Computed values

Crystal, Theory, Remark, Migration barrier of the Ti_Mo–V_Mo complex in the [001] direction [eV], Migration barrier of the Ti_Mo–V_Mo complex in the [1-50] direction [eV], Migration energy of the Ti interstitial or interstitialcy along [001] [eV], Migration energy of the Ti interstitial or interstitialcy along [1-50] [eV]
Ti diffusion along the Σ13 (510)[001] symmetric tilt grain boundary in bcc Mo, DFT (PBEsol), the same calculation in r2SCAN missed its lab check, 1.72, 3.26, 1.39, 4.12